Computed values

At the DFT-PBEsol level, the band of the antisymmetric Si-C stretch of CH3 bonded to Si (mixed with the skeletal bend at Si bonded to two C and two O; rock of CH3 bonded to Si; one mode per cell) at the reacting site after the step O-H* + O-SiMe2(NMe2)* → (O)2SiMe2* + HNMe2 (earlier: SiMe2(NMe2)2 binds at O-H and loses NMe2 as HNMe2) on a-SiO2 (4.1 OH/nm²) (1.5 nm² surface cell) (remark: one small patch, and a learned potential made the glass; the product may have lower forms) shows an average length of the stretching bonds of 1.850 angstrom.
According to rev-vdW-DF2, the band of the symmetric Si-C stretch of CH3 bonded to Si (mixed with the rock of CH3 bonded to Si; 2 modes per cell) at the reacting site after the step N-H* + SiMe3(NMe2) → N-SiMe2(NMe2)* + CH4 on β-Si3N4(0001) with 6.0 NH2 and 6.0 NH per nm² (1.5 nm² cell) (remark: the product may have lower forms) has an average length of the stretching bonds of 1.882 angstrom.
According to r²SCAN+rVV10, the band of the antisymmetric C-H stretch of CH3 bonded to C (6 modes per cell) at the reacting site after the step Si-H* + Hf(NEtMe)4 → Si-Hf(NEtMe)3* + HNEtMe on H-passivated Si(111) surface with one H bonded to each top-layer Si (1.2 nm² surface cell) (remark: the product may have lower forms) has an average length of the stretching bonds of 1.094 angstrom and a bond-projected interatomic force constant in Cartesian coordinates of 29.7 eV/Å².
At the DFT-PBEsol level, the band of the Hf-O stretch of OH bonded to Hf (mixed with the motion of the slab's own bonds; torsion of OH bonded to Hf; one mode per cell) at the reacting site before the step O-H* + HfCl4 → O-HfCl3* + HCl on hydroxylated monoclinic HfO2(-111), with 2.3 terminal OH and 2.3 bridging OH per nm² (1.3 nm² cell) shows an average length of the stretching bonds of 2.049 angstrom.
According to rev-vdW-DF2, the band of the antisymmetric C-H stretch of CH3 bonded to Si (the lower in wavenumber of 2 such; 2 modes per cell) at the reacting site after the step SiMe3(NMe2) → SiMe3* + NMe2* on bare α-Al2O3(0001) (1.4 nm² cell) (remark: the product may have lower forms) has an average length of the stretching bonds of 1.104 angstrom.
According to DFT-PBEsol, the band of the Al-N stretch of NH2 bonded to Al (mixed with the rock of NH2 bonded to Al; motion of the slab's own bonds; the higher in wavenumber of 2 such; one mode per cell) at the reacting site before the step N-H* + Hf(NMe2)4 → N-Hf(NMe2)3* + HNMe2 on AlN(10-10) passivated with one NH2 group on every outermost Al and one H atom on every outermost N (0.9 nm² surface cell) has an average length of the stretching bonds of 1.843 angstrom.
At the r²SCAN+rVV10 level, the band of the Si-H stretch of SiH2 bonded to two Ge (4 modes per cell) at the reacting site before the step H* + H* → H2(g) (with both atoms from the first of two neighbouring top atoms that aren't dimerised (SiH-H and SiH-H); each site atom also has an outer H) on H-covered Ge(001)-2×1, with its top layer of Si (2.6 nm² cell) shows an average length of the stretching bonds of 1.490 angstrom and a bond-projected interatomic force constant in Cartesian coordinates of 16.2 eV/Å².